First-principles data

PdSi (palladium monosilicide), (001)-oriented film, around 12 Å in thickness / GGA-PBEsol / work function 4.62 eV
CdO (cadmium oxide) in F4̄3m, V_O⁰, 32-site supercell, μ_O at the O-rich limit / SevenNet-0+D3(BJ) (machine-learned potential) / defect formation energy 2.68 eV
MnNaP in P4/nmm, (100)-oriented surface, 7.4 Å thick film / GGA-PBE / work function 3.31 eV
WMoS3Te in P3m1, Nb substituting for W, under -1.5% of biaxial strain in the (0001) plane (on the ordered crystal's own axes), 1 in 4 / PBE+D3(BJ) / unit-cell parameter a 3.186 Å / c-axis length 12.54 Å / mean dopant–neighbour distance over the 6 closest atoms 2.594 Å / ΔV_atom/V_atom 0.111 %